Simulation summary

We ran scalar-relativistic Hartree-Fock on an isolated Ti⁰–Ag⁰ atom pair (lowest-energy state found, zero impact parameter, as a function of c.m. collision energy) (remark: not checked against measurements) and found that its classical turning point at 1 eV is 2.222 angstrom, its classical turning point at 3 eV is 1.986 angstrom, its classical turning point at 10 eV is 1.664 angstrom, its classical turning point at 30 eV is 1.360 angstrom, its classical turning point at 100 eV is 1.060 angstrom and its classical turning point at 300 eV is 0.818 angstrom.
When H2 adsorbate on non-crystalline HfO2 with an areal density of 6.7 OH groups per nm² (undissociated, 0.84 molecules/nm²) is calculated with r2SCAN+rVV10 (remark: one small patch, and a learned potential made the glass), the nearest nonbonded approach of adsorbate H to surface Hf is 2.81 angstrom and the largest change in H-H bond length on adsorption is 0.007 angstrom.